Zr4P5Se3 (No. 99) by the RPA on formation and cohesion (on r2SCAN's orbitals) -> cohesive energy by the RPA 5.16 eV per atom